Calculated properties

1. C6H12Cl2HgN4Te3 [P-1]: DD-r2SCANH computed smallest direct gap 3.677 eV
2. IrCs<sub>4</sub>S<sub>4</sub> [C2/m, #12], -1.5% uniaxial strain parallel to [100]: DFT-PBEsol (remark: not the ground state) largest spin moment on one atom 1.232 μB, energy relative to the unstrained cell 0.384 meV/atom, uniaxial stress, positive in tension -0.241 GPa
3. Ge<sub>4</sub>SSe<sub>2</sub>Te [P2/m, #10], external pressure of 3 GPa: DFT-r2SCAN lattice constant a 6.810 Å, lattice constant b 3.949 Å, lattice constant c 6.835 Å, density 5.832 g/cm³, mean distance to the nearest neighbour 2.756 Å, shortest distance from S to its first shell of neighbours 2.741 Å
4. AlGa<sub>2</sub>As<sub>3</sub> [I-4m2, #119], biaxially strained by +2.4% in the (001) plane: GFN1-xTB (tight binding) volume 23.7 Å³/atom
5. Pb2FeTaO6 [Pmm2], -1% uniaxial strain along [001]: DFT-HSE06 (remark: not the ground state) computed band gap 2.01 eV
6. Al<sub>4</sub>FeMnMo<sub>6</sub>C<sub>4</sub> [Cm, #8], +2.4% uniaxial strain parallel to [010]: DFT-PBEsol lattice constant a 26.32 Å, lattice constant b 3.042 Å, lattice constant c 5.124 Å, density 6.954 g/cm³, mean distance to the nearest neighbour 2.197 Å, shortest distance from Mn to its first shell of neighbours 1.930 Å
7. Co<sub>3</sub>Cr<sub>2</sub> [I4/mmm, #139], external pressure of 20 GPa: DFT-PBEsol (remark: doubtful) net magnetic moment 0.03 μB/atom
8. V<sub>4</sub>Ti [Fmmm, #69], in the TiNb<sub>4</sub> lattice: DFT-PBEsol density of states within about 0.2 eV of the Fermi level 2.020 states/eV per atom, spin polarisation near the Fermi level -2.29 %, largest spin moment on one atom 0.542 μB
9. body-centered cubic argon: rVV10 mean electron effective mass 0.54 m_e; vs experiment: Ar (solid, Fm-3m): electron mass = 0.5 m_e (from Wannier series of Xe impurity, impurity exciton spectra)
10. AuRuF<sub>6</sub> [P-31c, #163]: SevenNet-0 (machine-learned potential) elastic constant C11 29.37 GPa, elastic constant C12 18.56 GPa, elastic constant C13 17.56 GPa, elastic constant C33 30.50 GPa, elastic constant C44 -0.51 GPa
11. orthorhombic CaCl2 [Pnnm]: GW (G0W0 from PBE) computed band gap 8.66 eV; vs experiment: band gap = 10.5 eV (single crystal, XPS and quantum yield)
12. W<sub>2</sub>MnMgO<sub>8</sub> [P2, #3], magnetic moments in a 120° spiral: PBEsol+U net magnetic moment 0.00 μB/atom
13. PdZrGe<sub>2</sub> [P4/nmm, #129], in the ZrCoGe<sub>2</sub> lattice: DFT-r2SCAN mean distance to the nearest neighbour 2.632 Å, mean distance from the Pd site to its 4 nearest neighbours 2.551 Å
14. perfluoronaphthalene (C<sub>10</sub>F<sub>8</sub>), external pressure of 0.5 GPa: HSE06+D3(BJ) lowest optical phonon at the zone centre (negative if imaginary) 24.86 cm⁻¹
15. TiSnPtSe6 [P312], at 2 GPa: r2SCAN+rVV10 change in volume -5.825 %
16. Sn<sub>2</sub>BiScBa<sub>2</sub>O<sub>9</sub> [Cmmm, #65]: DFT-HSE06 onset of strong absorption (10 per μm) 4.149 eV, reflectance at 589 nm 14.62 %, refractive index at 589 nm 2.238, extinction coefficient at 589 nm 0.000, refractive index at 193 nm 1.944, extinction coefficient at 193 nm 1.133